First-principles data

Crystal	Case	Theory	Remark	Result
amorphous SiO2 surface bearing 4.1 OH groups per nm²	reaction [C4H7O2]* + MoO2Cl2 → Cl* + [C4H7O2]MoO2Cl at a full inhibitor layer of butanoic acid (bound by nPrCOOH + OH* → C4H7O2* + H2O; 3.4 per nm²), 1.45 nm² surface unit cell, gas-phase pressure of 10 Pa	transition-state theory on r2SCAN+rVV10	not checked against measurements; one patch of a glass that a learned potential made; the slab has a lower form; with estimated vibrations	log10 of the prefactor of the reaction from the adsorbed state in s⁻¹ (400 °C) 13.2; log10 of the rate constant of the reaction from the adsorbed state in s⁻¹ (400 °C) -1.2
bare Ru(0001)	reaction RuO4 → RuO3* + O* at a full inhibitor layer of methanesulfonic acid (bound by MeSO3H → CH3SO3* + ½ H2; 5.7 per nm²), 1.57 nm² cell, gas at 10 Pa	transition-state theory on r2SCAN+rVV10	not checked against measurements; each molecule is taken to wait as the bound ion; from a constrained structure, not a true saddle; includes a rearrangement of the surface; the adsorbed precursor is ionized, so this holds only at about one per cell; the inhibitors move aside, over an unknown barrier; the top may be a constrained point on the way into the layer; with estimated vibrations	log10 of the prefactor of the reaction from the adsorbed state in s⁻¹ (250 °C) 12.1; log10 of the rate constant of the reaction from the adsorbed state in s⁻¹ (250 °C) -8.0